First-principles data

DD-r²SCAN gives Os substituting for Al (Os_Al) in AlN (net spin moment: 1 μB for charge 0, 2 μB for charge -1) a mass-weighted structural difference ΔQ = (Σ m_i ΔR_i²)^½ between charge states 0 and -1 of 1.07 amu^½ Å and a maximum atomic displacement between charge states 0 and -1 of 0.12 Å. rev-vdW-DF2 predicts that RuCl2(CO)3 on Ru(0001) with 13.2 preadsorbed Al atoms per nm² (cell cross-section 1.59 nm^2) (remark: an adsorbed state may be short-lived; it may split as it lands; the search may have missed a lower arrangement of the layer) has a net adsorbate charge (Bader partitioning of the electron density) of -2.93 e, a Δφ on adsorption of 0.30 eV and a largest harmonic frequency of the adsorbed species of 2014 1/cm. LAK on r²SCAN geometries gives an O atom (bonded to 3 Ga; 3.65 Å from the defect) at an O vacancy holding two H (charge +2; as one H on metal and a hydroxyl; the missing O was bonded to 3 Ga; nearest metals Ga at 1.9 Å, Ga at 2.0 Å, Ga at 2.1 Å, Zn at 3.0 Å and Ga at 3.1 Å) in amorphous gallium zinc oxide with an atomic Ga:Zn ratio of 5:1 (remark: such values missed their lab check; a learned potential made the glass) a ¹⁷O NMR quadrupolar coupling parameter C_Q of 5.16 MHz. PW6B95-D3(BJ)//ωB97X-D3(BJ) gives the homogeneous gas-phase protolytic reaction between TaCl5 and CH3CH2OH producing Ta(CH3CH2O)Cl4 and HCl (remark: the same calculation in ωB97M-V missed its lab check on activation energies) an enthalpy of activation at 298 K (singlet pathway, from separated reactants) of -12.6 kJ mol⁻¹. RPBE//rev-vdW-DF2 gives the surface reaction MoF5* → MoF4* + F* on silicon-terminated Mo3Si(110) precovered with 5.9 CH3/nm² (cell cross-section 1.35 nm^2) (remark: the surface itself rearranges; the layer rearranges into a higher form than its reference, and a lower one may exist; further bonds break past the saddle) an E_TS − E(gas-phase reactant) of 0.78 eV and a transition-state destabilization relative to the clean surface, both energies referenced to the gas (positive = less stable) of 2.15 eV. PBEsol on HSE06 geometries gives a defect pair of Ga substituting for Hf and a H interstitial (Ga_Hf–H_i) in ordered Hf0.5Zr0.5O2 (space group Pc, no. 7) (polar orthorhombic phase, Hf and Zr in alternate (001) planes, charge +1, spin 1/2, about C1 symmetry, nucleus: Ga with 5 O at 1.92 to 2.01 Å and 1 H at 2.15 Å, part of the defect, 2.5 Å from the atom with the most spin) (remark: a lower, rearranged state exists; the isotropic part lacks core polarization) an isotropic hf interaction constant a of ⁶⁹Ga of -20.1 MHz and an axial hyperfine coupling constant b of ⁶⁹Ga (with A∥ = a + 2b) of 0.95 MHz. r²SCAN on HSE06 geometries gives Cr substituting for Ti (Cr_Ti) in tetragonal TiSrO3 (charge -1, spin 3/2, about C1 symmetry, nucleus: Cr with 6 O at 1.97 to 1.99 Å, part of the defect and with the most spin) (remark: transition-metal guests' couplings missed their lab check; some of the distortion may be the host's own; its structure isn't quite that of the measured centre; the orbital term is left out, and may be large; in a test radical the isotropic part was over 25% off the all-electron value) an isotropic ⁵³Cr hyperfine coupling constant of 27.0 MHz and a b(⁵³Cr) (hyperfine convention A∥ = a_iso + 2b) of -0.05 MHz. ωB97X-D3(BJ) gives the transition state of the gas-phase reaction CoCp2 + SiCl(OSiH3)3 → CoCpCl + Si(OSiH3)3(cyclo[CHCHCHCHCH]) (quartet path; second reactant: a molecular model of a chloride; surface modeled: silica) a Co···C separation in the bond undergoing cleavage of 2.23 Å, a Mayer bond order of the scissile cobalt–carbon bond of 0.99, a Si···Cl separation in the bond undergoing cleavage of 2.15 Å, a Mayer bond order of the scissile silicon–chlorine bond of 0.80, an incipient Co–Cl bond distance of 2.43 Å and a Mayer bond order of the incipient Co···Cl bond of 0.42. rev-vdW-DF2//r²SCAN+rVV10 predicts that the etch step (*O)3SiF + HF(g) + NH3(g) → (*O)2SiF2 + *OH + NH3(g) (HF breaking the Si-O back bond, with NH3 as the proton's relay) on amorphous SiO2 with a free OH density of 1.4 nm⁻² (central Si with r(Si–F) = 1.58 Å and r(Si–O) = 1.62, 1.64, 1.66 Å before reaction, scissile bond 1.66 Å, A_cell = 1.45 nm²) (remark: r2SCAN+rVV10 missed its lab check on barriers; a barrierless path may exist; a higher saddle may lie on the way; one patch of a glass that a learned potential made; one site of one small amorphous model; the saddle covers only a later part of the step; the saddle covers only part of the step; the surface is metastable, as it has a lower form) has a backward activation energy E_a,b (adsorbed products as reference) of 0.71 eV. binary-encounter-Bethe (BEB) theory on G0W0 levels//ωB97X-D3(BJ) predicts that gaseous GaOBr (name: bromooxogallium) (remark: not checked against measurements) has an electron-impact ionization rate constant (Maxwellian EEDF, T_e = 2 eV) of 2.1e-16 m³/s, an electron-impact ionization rate constant (Maxwellian EEDF, T_e = 3 eV) of 1.8e-15 m³/s, an electron-impact ionization rate constant (Maxwellian EEDF, T_e = 5 eV) of 1.2e-14 m³/s and an electron-impact ionization rate constant (Maxwellian EEDF, T_e = 10 eV) of 6.1e-14 m³/s. rev-vdW-DF2 gives the sublimation Ga2(C6H14NO)2(Me)4(s) → Ga2(C6H14NO)2(Me)4(g) (C6H14NO has SMILES CC(C)N([O-])C(C)C) (hypothetical P-1 molecular crystal with the packing of its Al counterpart, primitive cell with Z = 1) (remark: this method missed its lab check on differences between like compounds; this functional's sublimation energies depend on the pseudopotentials) an electronic energy change on sublimation (no vibrational terms) of 129.5 kJ mol⁻¹, a heat of sublimation at 298 K of 126.5 kJ mol⁻¹, an intermolecular cohesive energy (molecules fixed in their crystal conformation) of 132.4 kJ mol⁻¹ and a conformational energy change from the in-crystal to the relaxed gas-phase geometry of -2.8 kJ mol⁻¹. PBEsol with a finer k-mesh on r²SCAN+rVV10 geometries gives a short-circuited W(110)/ZrO2(001)/W(110) capacitor with a polar Pca2_1 film (8 cation planes thick, bcc W strained to fit the film, abrupt single-domain model, polarization counted from cubic fluorite, with 1/2 O removed for each outermost cation at its top interface, polarized toward the top interface) (remark: the same calculation in HSE06 missed its lab check) an n-type SBH (polarization away from the interface) of 1.27 eV, an E_C − E_F at the interface that the polarisation points towards of 1.11 eV, a p-type SBH (polarization away from the interface) of 2.58 eV and a φ_Bp at the interface where P points from the film into the electrode of 2.75 eV. PBEsol ΔSCF on r²SCAN+rVV10 geometries gives an N atom (in C6H18N3Ti; bonded to 2 C and Ti; one of 2 alike) of the adsorbed product of the step Ti(NMe2)4 → Ti(NMe2)3* + NMe2* on (110) surface of tungsten with a 2×1 superstructure of oxygen in threefold hollows at half-monolayer coverage (adsorbed at a surface density of 0.88 × 10¹⁴ per cm²) (remark: not checked against measurements; the product may have lower forms) a N 1s BE shift vs. N bonded to 2 C and Ti in Ti(NMe2)4(g) (adsorbate-free surface WF added) of 0.17 eV. LC-ωPBE-D3(BJ)/SMD//B3LYP-D4 with no outer waters and a literature proton hydration energy predicts that [Zr(H3SiO4)2(OH)2(H2O)3] = [Zr(H3SiO4)2(OH)3(H2O)]⁻ + H2O + H⁺ in water (ligand, in any protonation state: silicate) (remark: the same calculation in ωB97M-V/SMD missed its lab check; the method's mean absolute error on like measurements is 4.1 log units) has a pKa value at 25 °C of 5.3. HSE06 gives Cu substituting for Al (Cu_Al) in rhombohedral perovskite AlLaO3 (net spin moment: 2 μB for charge 0, 1 μB for charge -1) (remark: such barriers missed their lab check, and real ones can be far lower) an activation barrier for capture of an electron at charge 0, Marcus model of 1.47 eV, an E_b,p (classical, CC diagram, q = -1 before capture) of 0.24 eV and a Marcus barrier height for hole trapping at the defect with charge -1 of 0.18 eV. ωB97X-D3(BJ) predicts that the reactant complex of the gas-phase reaction WCl5 + Si(NH2)(OSiH3)3 → W(NHSi(OSiH3)3)Cl4 + HCl (doublet; second reactant: a molecular model of an amino group on oxide; surface modeled: silicon oxynitride) has a relative entropy at 298 K and 1 bar (vs. separated reactants) of -208.4 J/(mol K), a Σq_Hirshfeld (atoms of reactant 1) of -0.11 e and an α minus β electron population on the first reactant's atoms of 0.98.